DFT results

Formula & System & Theory & Remark & Quadrupole coupling C_Q of ¹¹⁵In [MHz] \\
\hline
amorphous InGaZnO4 of low density (5.24 g/cm³) & In atom (bonded to 5 O at 2.02 to 2.37 Å), defect-free, quenched sample 5 & r²SCAN with semicore states & such values missed their lab check, which had only other elements; a learned potential made the glass & -292 \\
amorphous In-Zn oxide (In:Zn = 1:1) & In atom (bonded to 5 O; 3.41 Å from the defect) at an O vacancy holding two H (charge 0; as two H on metals; the missing O was bonded to 4 In; nearest metals In at 2.1 Å, In at 2.2 Å, In at 2.2 Å, In at 2.3 Å and Zn at 3.5 Å) & LAK on r²SCAN geometries & such values missed their lab check, which had only other elements; a learned potential made the glass & -185 \\